{"compound": "cubic Cu3N", "system": "(001) in-plane biaxial strain of +0.75%", "method": "PET-OMat-S (machine-learned potential)", "lowest q = 0 optical phonon frequency ν_opt (minus sign if imaginary) [cm-1]": 93.25}
{"compound": "CdHgZn2Se4", "space_group": "P-42m", "method": "Stillinger-Weber (force field)", "lowest q = 0 optical phonon frequency ν_opt (minus sign if imaginary) [cm-1]": 81.64}
{"compound": "tetragonal Rb2PdF5", "space_group": "P4/mmm, #123", "system": "under 2.5 GPa", "method": "DFT-r2SCAN", "lowest q = 0 optical phonon frequency ν_opt (minus sign if imaginary) [cm-1]": 69.14}
{"compound": "trigonal MgHgTe2", "space_group": "P3m1, #156", "system": "under 3 GPa", "method": "DFT-PBEsol", "lowest q = 0 optical phonon frequency ν_opt (minus sign if imaginary) [cm-1]": 15.63}
{"compound": "Cu4Sn", "space_group": "I4/m", "method": "DFT-HSE06", "lowest q = 0 optical phonon frequency ν_opt (minus sign if imaginary) [cm-1]": 91.97}
{"compound": "GeSiC", "space_group": "P3m1", "method": "GFN1-xTB (tight binding)", "lowest q = 0 optical phonon frequency ν_opt (minus sign if imaginary) [cm-1]": 37.27}
{"compound": "La4IrIn3", "space_group": "Pmm2", "method": "DFT-r2SCAN", "lowest q = 0 optical phonon frequency ν_opt (minus sign if imaginary) [cm-1]": -25.81}
{"compound": "RbYIn2I6", "space_group": "R3", "method": "DFT-PBEsol", "lowest q = 0 optical phonon frequency ν_opt (minus sign if imaginary) [cm-1]": 24.32, "relative permittivity εr (electronic contribution, averaged over directions)": 4.752, "n_avg (long-wavelength limit, mean over directions)": 2.180}
{"compound": "trigonal TlHgInCl6", "space_group": "P312, #149", "method": "DFT-PBEsol", "lowest q = 0 optical phonon frequency ν_opt (minus sign if imaginary) [cm-1]": 29.21, "relative permittivity εr (electronic contribution, averaged over directions)": 3.700, "n_avg (long-wavelength limit, mean over directions)": 1.923}
{"compound": "rhombohedral LiNbS3", "space_group": "R3c, #161", "method": "DFT-PBEsol", "lowest q = 0 optical phonon frequency ν_opt (minus sign if imaginary) [cm-1]": 36.18}
{"compound": "tetragonal HfMoSn", "space_group": "I4/mmm, #139", "method": "PET-MAD-S 1.6 (machine-learned potential)", "lowest q = 0 optical phonon frequency ν_opt (minus sign if imaginary) [cm-1]": -120.0}
{"compound": "tetragonal Ba3In2O6", "space_group": "I4/mmm, #139", "system": "shear strain of +4.5% between the [110] and [001] directions", "method": "DFT-PBEsol", "lowest q = 0 optical phonon frequency ν_opt (minus sign if imaginary) [cm-1]": 55.67}